Calculations on a nanosheet of BSe (space group P-3m1) (thickness of 3 layers) with r²SCAN+D4 yield a calculated minimum direct band gap of 3.207 eV. With HSE06, we obtain for a (100) film of Rb2AuCuTe2 (about 8 Å thick (on the ordered crystal's own axes)) a calculated minimum direct band gap of 2.182 eV. With HSE06, we obtain for the (110) surface of Si₄C₃Ge (space group Pmc2₁) (8.6 Å thick film) a calculated minimum direct band gap of 1.784 eV. With HSE06, we obtain for the (100) surface of In₂AlAs₃ (space group C2) (18.9 Å thick film) a calculated minimum direct band gap of 1.454 eV.